Calculated properties

hybrid DFT (HSE06) gives Ni$_2$Al$_3$ (No. 139) a calculated energy band gap of 0.00 eV.

HSEsol+SOC predicts that the (0001) face of TaSn$_2$ (No. 181) (9.8-Å-thick slab) has a calculated energy band gap of 0.00 eV.

DFT (PBEsol) predicts that a (001)-cut slab of LaSi (lanthanum monosilicide) (ca. 12 Å thick, outermost lanthanum exchanged for yttrium) has a calculated energy band gap of 0.00 eV.

hybrid DFT (HSE06) gives a (010)-cut slab of Bi$_2$InSbTe$_6$ (~10 Å thick, indexed on the ordered crystal's axes, outermost Sb replaced by Sc) a calculated energy band gap of 0.00 eV.